## B19 PtV, T = 300 K
r²SCAN results
remark: metallic, and in good metals electrons carry most of the heat; the lattice part leaves out scattering by electrons, so may be too high
electronic thermal conductivity by Wiedemann Franz at 300 K: 27 W/(m K)
lattice thermal conductivity: 17 W/(m K)
isotopically pure lattice thermal conductivity: 17 W/(m K)
lattice thermal conductivity in 100 nm grains: 10 W/(m K)
lattice thermal diffusivity: 6.2 mm²/s
isochoric heat capacity: 2.71 MJ/(m³ K)
heat capacity weighted anharmonic linewidth percent of frequency: 0.62

## NiSi in Pmmn, at 300 K
r²SCAN results
remark: metallic, and in good metals electrons carry most of the heat; the lattice part leaves out scattering by electrons, so may be too high
electronic thermal conductivity by Wiedemann Franz at 300 K: 76 W/(m K)
lattice thermal conductivity: 15 W/(m K)
isotopically pure lattice thermal conductivity: 16 W/(m K)
lattice thermal conductivity in 100 nm grains: 10 W/(m K)
lattice thermal diffusivity: 4.7 mm²/s
isochoric heat capacity: 3.21 MJ/(m³ K)
heat capacity weighted anharmonic linewidth percent of frequency: 1.3

## α-niobium subcarbide in Pnma, T = 300 K
r²SCAN results
remark: metallic, and in good metals electrons carry most of the heat; the lattice part leaves out scattering by electrons, so may be too high
electronic thermal conductivity by Wiedemann Franz at 300 K: 20 W/(m K)
lattice thermal conductivity: 100 W/(m K)
isotopically pure lattice thermal conductivity: 100 W/(m K)
lattice thermal conductivity in 100 nm grains: 37 W/(m K)
lattice thermal diffusivity: 45 mm²/s
isochoric heat capacity: 2.32 MJ/(m³ K)
heat capacity weighted anharmonic linewidth percent of frequency: 0.086
experimental value: Nb2C (hcp, P63/mmc): thermal conductivity = 17 W/(m K) (296 K)

## orthorhombic Ge5Y3, T = 300 K
r²SCAN results
remark: metallic, and in good metals electrons carry most of the heat; the lattice part leaves out scattering by electrons, so may be too high
electronic thermal conductivity by Wiedemann Franz at 300 K: 6.0 W/(m K)
lattice thermal conductivity (a): 1.6 W/(m K)
lattice thermal conductivity (b): 1.2 W/(m K)
lattice thermal conductivity (c): 1.2 W/(m K)

## L12 AlCu3, T = 300 K
r²SCAN results
remark: metallic, and in good metals electrons carry most of the heat; the lattice part leaves out scattering by electrons, so may be too high
electronic thermal conductivity by Wiedemann Franz at 300 K: 180 W/(m K)
lattice thermal conductivity: 8.5 W/(m K)
isotopically pure lattice thermal conductivity: 8.6 W/(m K)
lattice thermal conductivity in 100 nm grains: 6.7 W/(m K)
lattice thermal diffusivity: 2.7 mm²/s
isochoric heat capacity: 3.18 MJ/(m³ K)
heat capacity weighted anharmonic linewidth percent of frequency: 2.3

## tetragonal Hf3Si2 in P4/mbm, T = 300 K
r²SCAN results
remark: metallic, and in good metals electrons carry most of the heat; the lattice part leaves out scattering by electrons, so may be too high
electronic thermal conductivity by Wiedemann Franz at 300 K: 21 W/(m K)
lattice thermal conductivity: 34 W/(m K)
isotopically pure lattice thermal conductivity: 41 W/(m K)
lattice thermal conductivity in 100 nm grains: 14 W/(m K)
lattice thermal diffusivity: 16 mm²/s
isochoric heat capacity: 2.10 MJ/(m³ K)
heat capacity weighted anharmonic linewidth percent of frequency: 0.16

## D022 tantalum trialuminide in I4/mmm, T = 300 K
r²SCAN results
remark: metallic, and in good metals electrons carry most of the heat; the lattice part leaves out scattering by electrons, so may be too high
electronic thermal conductivity by Wiedemann Franz at 300 K: 30 W/(m K)
lattice thermal conductivity (a): 27 W/(m K)
lattice thermal conductivity (b): 27 W/(m K)
lattice thermal conductivity (c): 17 W/(m K)
experimental value: thermal conductivity = 11.4 W/(m K)

## Hf2Te in C2/m, at 300 K
r²SCAN results
remark: metallic, and in good metals electrons carry most of the heat; the lattice part leaves out scattering by electrons, so may be too high
electronic thermal conductivity by Wiedemann Franz at 300 K: 6.3 W/(m K)
lattice thermal conductivity (a): 2.7 W/(m K)
lattice thermal conductivity (b): 4.0 W/(m K)
lattice thermal conductivity (c): 3.0 W/(m K)

## NiAs-type scandium monotelluride, T = 300 K
r2SCAN+rVV10 results
remark: metallic, and in good metals electrons carry most of the heat; the lattice part leaves out scattering by electrons, so may be too high
electronic thermal conductivity by Wiedemann Franz at 300 K (r2SCAN): 17 W/(m K)
lattice thermal conductivity (a): 8.3 W/(m K)
lattice thermal conductivity (b): 8.3 W/(m K)
lattice thermal conductivity (c): 16 W/(m K)

## orthorhombic perovskite NbO3Sr, T = 300 K
r²SCAN results
remark: metallic, and in good metals electrons carry most of the heat; the lattice part leaves out scattering by electrons, so may be too high
electronic thermal conductivity by Wiedemann Franz at 300 K: 67 W/(m K)
lattice thermal conductivity within one 100 nm grain (a): 4.1 W/(m K)
lattice thermal conductivity within one 100 nm grain (b): 4.0 W/(m K)
lattice thermal conductivity within one 100 nm grain (c): 3.9 W/(m K)

## L11 PtCu in R-3m, at 300 K
r²SCAN results
remark: metallic, and in good metals electrons carry most of the heat; the lattice part leaves out scattering by electrons, so may be too high
electronic thermal conductivity by Wiedemann Franz at 300 K: 220 W/(m K)
lattice thermal conductivity (a): 6.6 W/(m K)
lattice thermal conductivity (b): 6.6 W/(m K)
lattice thermal conductivity (c): 4.6 W/(m K)

## delafossite CoPdO2 in R-3m, at 300 K
r2SCAN+U results
remark: metallic, and in good metals electrons carry most of the heat; the lattice part leaves out scattering by electrons, so may be too high
electronic thermal conductivity by Wiedemann Franz at 300 K (r2SCAN): 140 W/(m K)
lattice thermal conductivity (a): 120 W/(m K)
lattice thermal conductivity (b): 120 W/(m K)
lattice thermal conductivity (c): 120 W/(m K)

## Ti3O in P-31c, at 300 K
r²SCAN results
remark: metallic, and in good metals electrons carry most of the heat; the lattice part leaves out scattering by electrons, so may be too high
electronic thermal conductivity by Wiedemann Franz at 300 K (PBEsol): 5.8 W/(m K)
lattice thermal conductivity (a): 15 W/(m K)
lattice thermal conductivity (b): 15 W/(m K)
lattice thermal conductivity (c): 21 W/(m K)
experimental value: Ti3O (phase not stated): thermal conductivity = 2.92 W/(m K) (300 to 1100 K)

## orthorhombic AlHf3N in Cmcm, T = 300 K
r²SCAN results
remark: metallic, and in good metals electrons carry most of the heat; the lattice part leaves out scattering by electrons, so may be too high
electronic thermal conductivity by Wiedemann Franz at 300 K: 24 W/(m K)
lattice thermal conductivity (a): 25 W/(m K)
lattice thermal conductivity (b): 13 W/(m K)
lattice thermal conductivity (c): 21 W/(m K)
experimental value: AlHf3N (phase not stated): thermal conductivity = 11.7 W/(m K) (ceramic)

## body-centered cubic tungsten, T = 300 K
r²SCAN results
remark: metallic, and in good metals electrons carry most of the heat; the lattice part leaves out scattering by electrons, so may be too high
electronic thermal conductivity by Wiedemann Franz at 300 K: 140 W/(m K)
lattice thermal conductivity: 190 W/(m K)
isotopically pure lattice thermal conductivity: 280 W/(m K)
lattice thermal conductivity in 100 nm grains: 63 W/(m K)
lattice thermal diffusivity: 75 mm²/s
isochoric heat capacity: 2.47 MJ/(m³ K)
heat capacity weighted anharmonic linewidth percent of frequency: 0.075
experimental value: thermal conductivity = 1.66 W/(cm K) (bcc, 273 K)

## orthorhombic BPd3 in Pnma, T = 300 K
r²SCAN results
remark: metallic, and in good metals electrons carry most of the heat; the lattice part leaves out scattering by electrons, so may be too high
electronic thermal conductivity by Wiedemann Franz at 300 K: 50 W/(m K)
lattice thermal conductivity (a): 4.1 W/(m K)
lattice thermal conductivity (b): 2.8 W/(m K)
lattice thermal conductivity (c): 3.2 W/(m K)

## theta-copper dialuminide in I4/mcm, T = 300 K
r²SCAN results
remark: metallic, and in good metals electrons carry most of the heat; the lattice part leaves out scattering by electrons, so may be too high
electronic thermal conductivity by Wiedemann Franz at 300 K: 130 W/(m K)
lattice thermal conductivity (a): 5.4 W/(m K)
lattice thermal conductivity (b): 5.4 W/(m K)
lattice thermal conductivity (c): 6.6 W/(m K)

## CrB-type scandium monosilicide, T = 300 K
r²SCAN results
remark: metallic, and in good metals electrons carry most of the heat; the lattice part leaves out scattering by electrons, so may be too high
electronic thermal conductivity by Wiedemann Franz at 300 K: 41 W/(m K)
lattice thermal conductivity (a): 32 W/(m K)
lattice thermal conductivity (b): 21 W/(m K)
lattice thermal conductivity (c): 35 W/(m K)

## CrB-type yttrium monosilicide, T = 300 K
r²SCAN results
remark: metallic, and in good metals electrons carry most of the heat; the lattice part leaves out scattering by electrons, so may be too high
electronic thermal conductivity by Wiedemann Franz at 300 K: 31 W/(m K)
lattice thermal conductivity: 20 W/(m K)
isotopically pure lattice thermal conductivity: 20 W/(m K)
lattice thermal conductivity in 100 nm grains: 9.7 W/(m K)
lattice thermal diffusivity: 11 mm²/s
isochoric heat capacity: 1.74 MJ/(m³ K)
heat capacity weighted anharmonic linewidth percent of frequency: 0.59

## tetragonal RuSn2 in I4/mcm, T = 300 K
r²SCAN results
remark: metallic, and in good metals electrons carry most of the heat; the lattice part leaves out scattering by electrons, so may be too high
electronic thermal conductivity by Wiedemann Franz at 300 K: 38 W/(m K)
lattice thermal conductivity (a): 2.6 W/(m K)
lattice thermal conductivity (b): 2.6 W/(m K)
lattice thermal conductivity (c): 2.4 W/(m K)

## CrSi2-type niobium digermanide, T = 300 K
r²SCAN results
remark: metallic, and in good metals electrons carry most of the heat; the lattice part leaves out scattering by electrons, so may be too high
electronic thermal conductivity by Wiedemann Franz at 300 K: 13 W/(m K)
lattice thermal conductivity (a): 8.3 W/(m K)
lattice thermal conductivity (b): 8.3 W/(m K)
lattice thermal conductivity (c): 13 W/(m K)
experimental value: thermal conductivity = 0.31 W/(cm K) (CrSi2 type, 298 K), thermal conductivity = 0.31 W/(cm K)

## CrB-type manganese monoboride, T = 300 K
r²SCAN results
remark: metallic, and in good metals electrons carry most of the heat; the lattice part leaves out scattering by electrons, so may be too high
electronic thermal conductivity by Wiedemann Franz at 300 K (PBEsol): 39 W/(m K)
lattice thermal conductivity: 81 W/(m K)
isotopically pure lattice thermal conductivity: 82 W/(m K)
lattice thermal conductivity in 100 nm grains: 36 W/(m K)
lattice thermal diffusivity: 23 mm²/s
isochoric heat capacity: 3.49 MJ/(m³ K)
heat capacity weighted anharmonic linewidth percent of frequency: 0.48
experimental value: MnB (Pnma): thermal conductivity = 7.7 W/(m K)

## Mn5Si3-type Si3Zr5 in P63/mcm, T = 300 K
r²SCAN results
remark: metallic, and in good metals electrons carry most of the heat; the lattice part leaves out scattering by electrons, so may be too high
electronic thermal conductivity by Wiedemann Franz at 300 K: 19 W/(m K)
lattice thermal conductivity: 14 W/(m K)
isotopically pure lattice thermal conductivity: 15 W/(m K)
lattice thermal conductivity in 100 nm grains: 6.6 W/(m K)
lattice thermal diffusivity: 7.0 mm²/s
isochoric heat capacity: 1.95 MJ/(m³ K)
heat capacity weighted anharmonic linewidth percent of frequency: 0.76
experimental value: thermal conductivity = 12.1 W/(m K) (293 K)

## CdI2-type zirconium ditelluride, T = 300 K
r2SCAN+rVV10 results
remark: metallic, and in good metals electrons carry most of the heat; the lattice part leaves out scattering by electrons, so may be too high
electronic thermal conductivity by Wiedemann Franz at 300 K (PBEsol + spin-orbit coupling): 13 W/(m K)
lattice thermal conductivity: 6.5 W/(m K)
isotopically pure lattice thermal conductivity: 6.6 W/(m K)
lattice thermal conductivity in 100 nm grains: 4.2 W/(m K)
lattice thermal diffusivity: 5.0 mm²/s
isochoric heat capacity: 1.30 MJ/(m³ K)
heat capacity weighted anharmonic linewidth percent of frequency: 1.5